Calculations on a regular Si-Si bond with added F near the interface of SiO₂ on Si₀.₇₅Ge₀.₂₅(001) strained to Si (d_int = 1.5 Å (in Si₀.₇₅Ge₀.₂₅, from interface #1)) with r2SCAN (remark: one site in one model; the passivant doesn't stay bonded at the defect; the defect moves or rebonds away from this site; its depth differs with its charge; not checked against measurements) yield a passivation reaction energy E_r (products minus reactants) using F₂ molecules as the reference, with the Fermi level halfway between the Si₀.₇₅Ge₀.₂₅ band edges of -3.76 eV and a reaction energy for defect + HF → passivated defect + 1/2 H₂ (negative if exothermic), Fermi level at midgap of Si₀.₇₅Ge₀.₂₅ of -0.94 eV.
With HISS, we obtain for an In dangling bond (backed by two As and two O) with added F near the interface of Al2O3 on In-terminated InAs(001) (1.0 Å inside InAs from interface 1, the cation-terminated top InAs (001) surface capped by Al₂O₃) (remark: one site in one model; the site was built around H, so may be tight; a lower structure may be missing; the passivant also bonds to other atoms; not checked against measurements) a passivation reaction energy E_r (products minus reactants) using F₂ molecules as the reference, with the Fermi level halfway between the InAs band edges of -2.73 eV and a reaction energy for defect + HF → passivated defect + 1/2 H₂ (negative if exothermic), Fermi level at midgap of InAs of 0.31 eV.
With HISS, we obtain for an O vacancy with added 2 F near the interface of monoclinic HfO2(001) on amorphous SiO2 (2.0 Å into the amorphous SiO2 from interface 1) (remark: one site in one model; not checked against measurements) a passivation reaction energy (negative if exothermic) exchanging atoms with F2 molecules (Fermi level at mid-gap of monoclinic HfO2) of -7.69 eV and a passivation reaction energy (negative if exothermic) from 2 HF, releasing H2 (Fermi level at mid-gap of monoclinic HfO2) of -1.61 eV.
With HSE06, we obtain for aluminum substituting for gallium together with added fluorine near the amorphous HfO₂/amorphous InGaZnO₄ interface (within non-crystalline InGaZnO₄, 2.9 Å from interface no. 1) (remark: one site in one model; not checked against measurements) a ΔE_pass relative to F₂ molecules, E_F at mid-gap of a-InGaZnO₄ (negative = exothermic) of -1.69 eV and a ΔE_pass for HF → passivated defect + 1/2 H₂, E_F at midgap of a-InGaZnO₄ (negative = exothermic) of 1.21 eV.
With HSE06, we obtain for an N vacancy with added F near the Si₃N₄/Si(001) interface (within non-crystalline Si₃N₄, 2.1 Å from interface no. 1) (remark: one site in one model; a lower state of another sort isn't counted; includes a wider rearrangement of the stack; the defect moves or rebonds away from this site; not checked against measurements) a passivation reaction energy referenced to molecular F₂ (E_F at Si mid-gap, negative = exothermic) of -6.83 eV and a reaction energy for passivation by HF with release of 1/2 H₂ (E_F at Si mid-gap, negative = exothermic) of -3.92 eV.
With HSE06, we obtain for a •N≡Ga3 dangling bond with an added F, near the interface of SiO₂ on polar-face GaN (1.0 Å deep in GaN, interface 2, N-face (0001̄) GaN/SiO₂) (remark: one site in one model; the site was built around H, so may be tight; a lower structure may be missing; not checked against measurements) a passivation reaction energy E_r (products minus reactants) using F₂ molecules as the reference, with the Fermi level halfway between the GaN band edges of -1.23 eV and a reaction energy for defect + HF → passivated defect + 1/2 H₂ (negative if exothermic), Fermi level at midgap of GaN of 1.68 eV.
Calculations on an O vacancy with added F near the interface of Si4O5N2 on Si(001) (0.6 Å into the Si from interface 2) with r2SCAN (remark: one site in one model; a nearby site is lower; a lower state of another sort isn't counted; not checked against measurements) yield a passivation reaction energy referenced to molecular F₂ (E_F at Si mid-gap, negative = exothermic) of -3.64 eV and a reaction energy for passivation by HF with release of 1/2 H₂ (E_F at Si mid-gap, negative = exothermic) of -0.83 eV.
Calculations on an As vacancy decorated with 2 F atoms in the interfacial region of Al₂O₃ on cation-terminated In₀.₅Ga₀.₅As(001) (2.0 Å inside In₀.₅Ga₀.₅As from interface 1, the cation-terminated top In₀.₅Ga₀.₅As (001) surface capped by Al₂O₃) with HISS (remark: one site in one model; includes a wider rearrangement of the stack; not checked against measurements) yield a passivation reaction energy E_r (products minus reactants) using F₂ molecules as the reference, with the Fermi level halfway between the In₀.₅Ga₀.₅As band edges of -8.05 eV and a passivation reaction energy (negative if exothermic) from 2 HF, releasing H2 (Fermi level at mid-gap of In0.5Ga0.5As) of -1.97 eV.